Computed values

Q: What does transition-state theory on ωB97M-V//r2SCAN+rVV10 give for the reaction O-H* + Ru(dmpd)2 → O-Ru(dmpd)* + Hdmpd (Ru(dmpd)2 = bis(2,4-dimethylpentadienyl)ruthenium) on amorphous HfO$_2$ film surface with an areal OH density of 6.7/nm² (1.19 nm² supercell, gas pressure 10 Pa) (remark: r2SCAN+rVV10 missed its lab check on sticking probabilities; an approximate top, which may be no true saddle; one patch of a glass that a learned potential made; the saddle may be that of another motion)?
A: The Arrhenius activation energy referenced to the adsorbed state at 250 °C is 1.64 eV, the decadic logarithm of the rate coefficient in s⁻¹ for reaction out of the adsorbed state at 250 °C is -3.3, the log10 k$_r$ (reverse reaction, k$_r$ in s⁻¹) at 250 °C is 10.0 and the lg of the reactive collision probability at the surface at 250 °C is -6.5.

Q: What does r2SCAN+rVV10 give for HfCl4 adsorbed on a full inhibitor layer of pyridine (bound by pyridine → C5H4N* + ½ H2; 4.5 per nm²) on bare TiN(100) (1.78 nm² cell) (remark: not checked against measurements)?
A: The molecular adsorption energy (negative if bound) is -0.40 eV.

Q: What does ωB97M-V with measured sublimation enthalpies and rev-vdW-DF2's formation energy of the solid give for the reaction Co(CH2CHCH2)(CO)3(g) + SiH3CH3(g) → CoSi(s) + C2H4(g) + C2H2(g) + 3 CO(g) + 5/2 H2(g) (remark: this method missed its lab check)?
A: The ΔH$_{rxn}$(298 K) is 1.68 eV.

Q: What does DFT (LDA) give for zinc blende Al$_{0.83}$Sc$_{0.17}$N doped with 12.5% La on the cation sites (stress-free, Al$_{34}$Sc$_8$La$_6$N$_{48}$ SQS supercell, one configuration) (remark: not checked against measurements)?
A: The a lattice parameter is 4.553 Å.

Task: estimate the transition-state theory on ωB97M(2)//PBE0-D3(BJ) result for the gas-phase reaction WO2(OiPr)2 → WO2(OH)(OiPr) + propene (remark: not checked against measurements).
Answer: log10 of the HPL rate constant k∞ in s⁻¹ at 200 °C -9.7, log10 of the HPL rate constant k∞ in s⁻¹ at 300 °C -5.5 and log10 of the HPL rate constant k∞ in s⁻¹ at 400 °C -2.6

Q: What does RPBE//rev-vdW-DF2 give for CH$_3$O on EtCp-precovered Ru(0001) (1.9 EtCp/nm²) (cell cross-section 1.59 nm^2) (remark: the same calculation in rev-vdW-DF2 missed its lab check on clean surfaces)?
A: The formation energy (gas-phase references: CH$_4$, H$_2$O, H$_2$) is 1.48 eV.

Q: What does DFT-PBEsol give for O-deficient, Ca-doped monoclinic HfO$_2$ (P21/c), 3.12% of cation sites holding Ca and 1.56% of O sites empty for charge neutrality (lattice-matched to the polar phase's (001) plane under -1% biaxial strain, own minimum-energy orientation, cation disorder from a single Hf$_{31}$CaO$_{63}$ SQS) (remark: not checked against measurements)?
A: The tr(ε^S)/3 (static, relative) is 17.5, the static relative permittivity perpendicular to the film plane, strain held fixed, long axis along the normal and twofold axis lying in the plane is 15.0, the average high-frequency dielectric constant ε$_∞$ is 4.92, the smallest principal component of the clamped static dielectric tensor is 14.7, the intermediate principal static dielectric constant at constant strain is 18.7 and the ε$_{max}$^S (static, largest principal value) is 19.3.

Q: What does transition-state theory on rev-vdW-DF2//r2SCAN+rVV10 give for the reaction O-H* + Ru(tmm)(CO)3 → O-Ru(CO)3(tmm·H)* (Ru(tmm)(CO)3 = tricarbonyl(trimethylenemethane)ruthenium) at a full inhibitor layer of aniline (bound by aniline + OH* → C6H6N* + H2O; 2.3 per nm²) on hydroxylated monoclinic ZrO$_2$($\bar{1}$11) facet bearing 4.5 bridging OH groups per square nanometer (1.33 nm² supercell, gas pressure 10 Pa) (remark: not checked against measurements; from a constrained structure, not a true saddle; the true top may be higher; with estimated vibrations)?
A: The decadic logarithm of the rate coefficient in s⁻¹ for reaction out of the adsorbed state at 250 °C is -4.5.

Task: estimate the HSE06 on r2SCAN geometries result for an O atom (neighbours In at 2.16 Å (which has 4 O), In at 2.17 Å (5 O), In at 2.23 Å (6 O), In at 2.23 Å (6 O); 3.74 Å from the defect) at an O vacancy (charge +1; the missing O was bonded to 4 In; nearest metals In at 2.0 Å, In at 2.3 Å, In at 2.4 Å, In at 2.6 Å and In at 3.7 Å) in amorphous In-Ga-Zn-O (In:Ga:Zn = 5:1:3) (remark: a learned potential made the glass; it may ionize in a larger cell; this form is never the stable one in HSE06).
Answer: s-orbital spin population in the atom's PAW sphere 0.004 electrons and α minus β p-electron population in the atom's PAW sphere 0.042 electrons

Q: What does r2SCAN with HSE06 band edges give for a substitutional lead impurity at the carbon site in 4H-SiC in P6$_3$mc (site 2b, first shell 4 × Si at 1.88 Å on average, in the dopant's best-case growth limit, with Pb at 0 eV and C at -0.59 eV versus their elemental reference phases) (remark: not converged with the cell's size; the defect may not keep this charge in a larger cell; not checked against measurements)?
A: The E$_f$(q = -1, E$_F$ = E$_{VBM}$) is 12.72 eV and the E$_f$(q = -2, E$_F$ = E$_{VBM}$) is 16.46 eV.

Q: What does B2GP-PLYP-D3(BJ)//ωB97X-D3(BJ) give for the reaction MoF$_4$Cl(g) + e⁻ → MoF$_4$⁺(g) + Cl(g) + 2e⁻ (remark: not checked against measurements)?
A: The thermochemical threshold at 0 K is 12.14 eV.

Task: estimate the r2SCAN+rVV10 result for the etch step (*O)2(*S)SiF + H2O(g) → (*O)2SiF(OH) + *SH (H2O breaking the Si-S back bond; S in place of one of the site's O neighbours) on single-silanol-terminated (101) surface of α-cristobalite SiO$_2$ with a hydroxyl density of 4.9 nm⁻² (supercell cross-section 1.63 nm²) (remark: charges from the smooth valence density).
Answer: total Bader charge Q of the gas-derived atoms in the TS structure -0.28 e and Σq_Bader (gas-derived atoms, products adsorbed) -0.81 e

Task: estimate the HSE06 on r2SCAN geometries result for an In atom (bonded to 5 O; 3.61 Å from the defect) at an O vacancy holding one H (charge +1; as H on metal; the missing O was bonded to 2 In, 1 Ga and 1 Zn; nearest metals Ga at 1.9 Å, In at 2.4 Å, In at 2.5 Å, Zn at 2.6 Å and In at 3.4 Å) in amorphous In-Ga-Zn-O (In:Ga:Zn = 3:1:1) (remark: such values missed their lab check, which had only other elements; a learned potential made the glass).
Answer: ¹¹⁵In NMR quadrupolar coupling parameter C_Q 163 MHz

Q: What does HSE06-D3(BJ)//r2SCAN+rVV10 with a ωB97M-V cluster correction give for the etch step (*GeF)(*Si)2SiF + HF(g) → (*Si)2SiF2 + *GeHF (HF breaking the Si-Ge dimer bond) on Si$_{0.5}$Ge$_{0.5}$(100)(2×1) with two F per dimer (one on each atom) (reacting Si initially bonded to F (1.60 Å), Si (2.35 Å), Si (2.36 Å) and Ge (2.47 Å), breaking the 2.47 Å bond, cell area 1.22 nm²) (remark: r2SCAN+rVV10 missed its lab check on barriers; one random arrangement of the alloy)?
A: The E(TS) − E(adsorbed reactants) is 1.36 eV, the transition-state energy minus the sum of the isolated reactant energies is 0.95 eV and the back-reaction barrier is 2.70 eV.

Task: estimate the rev-vdW-DF2//r2SCAN+rVV10 result for the reaction O-H* + MoCl5 → O-MoCl4* + HCl at a full inhibitor layer of (dimethylamino)trimethylsilane (bound by SiMe3(NMe2) + H* → SiC3H9* + C2H7N; 2.0 per nm²), less one molecule per cell, on β-Si$_3$N$_4$(0001) surface terminated with 6.0 OH nm⁻² and 6.0 NH nm⁻² (simulation cell cross-section 1.50 nm²) (remark: not checked against measurements; from a constrained structure, not a true saddle; the slab has a lower form).
Answer: transition-state level, with the zero of energy at the separated reactants -0.04 eV, E$_{TS}$ − E$_{IS}$, with the adsorbed state as initial state (IS) 1.11 eV and ΔE$_{TS}$, inhibited minus uninhibited surface, each at its best site -0.26 eV

Q: What does DFT-r2SCAN give for Co solute atom at the [001] symmetric tilt Σ5 (210) grain boundary in face-centred cubic Rh (solute at the Rh site with the most free volume, 1 atom per 0.81 nm²) (remark: this method missed its lab check)?
A: The solute binding energy relative to a substitutional site in bulk Rh, negative if bound is 0.18 eV.

Task: estimate the LAK on r2SCAN geometries result for a Ga atom (bonded to 4 O; 3.86 Å from the defect) at interstitial H (charge -1; as H on metal; nearest metals Zn at 1.6 Å, Zn at 1.9 Å, Zn at 2.6 Å, Zn at 2.8 Å and Zn at 2.9 Å) in amorphous In-Ga-Zn oxide (In:Ga:Zn = 1:1:4) (remark: such values missed their lab check; a learned potential made the glass; usually not the lowest form at this charge; includes a lasting rearrangement of the glass).
Answer: ⁷¹Ga QCC (C_Q) -21.7 MHz

Task: estimate the harmonic transition-state theory on r2SCAN+rVV10//rev-vdW-DF2 result for *MoO(NH)(OH) + *H → *MoO(NH) + *H$_2$O over Mo/N-terminated β-phase Mo$_2$N(001) (remark: the same calculation in rev-vdW-DF2 missed its lab check on barriers).
Answer: log10(k$_f$/s⁻¹) at 200 °C, per site at unit coverages -0.6, log10(k$_f$/s⁻¹) at 300 °C, per site at unit coverages 1.9, log10(k$_f$/s⁻¹) at 400 °C, per site at unit coverages 3.6 and base-10 logarithm of the per-site reverse rate constant in s⁻¹ at 300 °C and unit coverages 7.8

Task: estimate the DFT-r2SCAN result for wurtzite Al0.75Sc0.25N with Ti on 12.5% of the cation sites and compensating vacancies on 4.17% of the cation sites (stress-free, one quasi-random Al28Sc12Ti6N48 cell, single domain) (remark: not checked against measurements).
Answer: piezoelectric coefficient e$_{31}$ -0.59 C m⁻², piezoelectric coefficient e$_{15}$ -0.15 C m⁻² and substrate-clamped piezoelectric coefficient (e$_{31}$,f) -3.56 C m⁻²

Task: estimate the r2SCAN+rVV10 result for the reaction NH3(g) → NH2* + H* (dissociative adsorption; NH2 goes to the Ga atom and H to the N atom) at two bonded surface atoms (bare Ga and bare N) on bare Al$_{0.5}$Ga$_{0.5}$N(10$\bar{1}$0) (periodic surface cell, 1.27 nm²) (remark: not checked against measurements; one random arrangement of the alloy).
Answer: energy change on going from the separated reactants to the product -2.08 eV

Task: estimate the B2GP-PLYP-D3(BJ)//ωB97X-D3(BJ) result for the gas-phase dissociative electron attachment e⁻ + HfEtCl → HfCl + C2H5⁻ (remark: not checked against measurements; the spin-orbit correction may lower a closed shell slightly too much; spin-contaminated).
Answer: thermochemical threshold at 0 K 3.29 eV

Q: What does r2SCAN+rVV10 give for one H atom on free-standing monolayer h-BN with a four-atom hole (one N and its three neighbours) whose 6 rim atoms are replaced by O (remark: not checked against measurements; roughly relaxed, and needn't be a minimum or a saddle)?
A: The energy relative to the free atom (held at the neck of the widest channel) is 0.03 eV.

Q: What does LDA on r2SCAN+rVV10 geometries give for the 180° domain wall on the (10$\bar{1}$0) plane in wurtzite Al$_{0.741}$Ca$_{0.130}$Si$_{0.130}$N (IDB* zigzag wall, one random alloy configuration, 216-site supercell) (remark: not checked against measurements)?
A: The areal energy density of the domain wall is 164 mJ/m² and the average domain wall migration barrier per unit area for a one-step advance of a flat wall is 578 mJ/m².

Q: What does DFT-r2SCAN give for an O atom (bonded to 2 In and 1 Zn; to 3 In and 1 Zn without the defect; 2.69 Å from the defect) at an O vacancy (charge +2; the missing O was bonded to 1 In, 1 Ga and 2 Zn; nearest metals Ga at 1.9 Å, In at 2.4 Å, Zn at 2.4 Å, Zn at 2.9 Å and Zn at 3.0 Å) in amorphous In-Ga-Zn-O (In:Ga:Zn = 3:1:2) (remark: such values missed their lab check; a learned potential made the glass; includes a lasting rearrangement of the glass)?
A: The ¹⁷O QCC (C_Q) is -4.01 MHz and the quadrupolar asymmetry parameter η$_Q$ is 0.79.

Task: estimate the DFT-PBEsol result for the band of the C-H stretch of CH2 bonded to C and N (the 2nd highest in wavenumber of 3 such; one mode per cell) at the reacting site after the step N-H* + Hf(NEtMe)4 → N-Hf(NEtMe)3* + HNEtMe on saturated AlN(10$\bar{1}$0) with one Al–NH$_2$ bond per topmost Al and one N–H bond per topmost N (supercell cross-section 0.9 nm²) (remark: not checked against measurements; the product may have lower forms).
Answer: infrared intensity I$_⊥$ (per cell, field perpendicular to the surface plane) 11 km/mol

Task: estimate the PBE0-D3(BJ)//ωB97X-D3(BJ) result for GeH₃⁻ formation from Al(GeH₃)Cl₂ by gas-phase DEA with loss of neutral AlCl₂ (remark: not checked against measurements).
Answer: thermochemical threshold at 0 K 1.30 eV

Task: estimate the DFT-PBEsol result for monoclinic (P21/c) ZrO2 with C on 6.25% of the cation sites (stress-free, one quasi-random Zr30C2O64 cell) (remark: not checked against measurements).
Answer: average high-frequency dielectric constant ε$_∞$ 5.10

Q: What does transition-state theory on rev-vdW-DF2//r2SCAN+rVV10 give for the reaction Ru(PhEt)(Et-chd) → Ru(PhEt)* + Et-chd (Ru(PhEt)(Et-chd) = (1-ethyl-1,4-cyclohexadiene)(ethylbenzene)ruthenium) on amorphous Al$_2$O$_3$ film surface with an areal OH density of 7.2/nm² (1.11 nm² supercell, gas pressure 10 Pa) (remark: this method missed its lab check on sticking probabilities; a lower path may exist; an upper limit; from a constrained structure, not a true saddle; one patch of a glass that a learned potential made; the slab has a lower form; with estimated vibrations)?
A: The Arrhenius activation energy referenced to the adsorbed state at 250 °C is 2.49 eV, the decadic logarithm of the rate coefficient in s⁻¹ for reaction out of the adsorbed state at 250 °C is -11.7 and the lg of the reactive collision probability at the surface at 250 °C is -21.7.

Task: estimate the r2SCAN+rVV10 result for wurtzite AlN with Gd on 25% of the cation sites (stress-free, one quasi-random Al36Gd12N48 cell).
Answer: average Z*$_{Born}$(Al) for directions perpendicular to c 2.62 e, average Born effective charge of Al along the c axis 2.71 e, average Z*$_{Born}$(Gd) for directions perpendicular to c 3.21 e, average Born effective charge of Gd along the c axis 3.41 e, average Z*$_{Born}$(N) for directions perpendicular to c -2.77 e and average Born effective charge of N along the c axis -2.89 e

Task: estimate the r2SCAN + a wind-force scattering model result for the vacancy-mediated Sc self-diffusion jump in ScAl in Pm$\bar{3}$m (migration path of 3.37 Å, initial-to-final site vector (1, 0, 0) in crystal coordinates) (remark: this method missed its lab check; may depend on the cell's size; the crystal distorts easily, so it may depend on the cell; the calculated sign isn't robust; its sign is often wrong in transition metals).
Answer: wind effective charge–resistivity product K for current along the hop direction (negative if the atom is pushed with the electrons) 12 μΩ cm

Task: estimate the r2SCAN+rVV10 result for a (110)-oriented SrTiO$_3$/LaAlO$_3$ perovskite superlattice (3 and 1 cation planes in turn, stress-free, space group Pmma) (remark: not checked against measurements).
Answer: mean Al–X distance (X = bonded atom) 1.921 Å, shortest Al–X bond (X = any bonded atom) 1.908 Å, effective CN of Al atoms 6, maximum displacement d$_{max}$ of Al from its ideal site 0.00 Å and maximum displacement d$_{max}$ of O from its ideal site 0.21 Å

Q: What does PBEsol on r2SCAN+rVV10 geometries give for a metal-ferroelectric-metal stack of (001)-oriented P4mm PbTiO$_3$ and Pt(001) electrodes at zero bias (17 cation planes thick, ending in TiO2, fcc Pt strained to fit the film, abrupt single-domain model, with Hf in place of all the outermost cations at its top interface, at the bottom electrode) (remark: the same calculation in r2SCAN+rVV10 missed its lab check; a band edge may be pinned at the Fermi level; includes any change in the interface's bonding)?
A: The n-type SBH difference between polarization states (away from minus toward the electrode) is 0.55 eV.